[DFT (PBEsol)] LaNi2Ga intermetallic, (10-10)-oriented film, thickness ≈ 11 Å, indices referred to the ordered cell, Y substituted for the outermost La: density of states within about 0.2 eV of the Fermi level = 0.784 states/eV per atom
[DFT (PBEsol)] BaPdZn2 intermetallic [R3m], (11-20) surface, 4.4 Å thick film: density of states within about 0.2 eV of the Fermi level = 0.604 states/eV per atom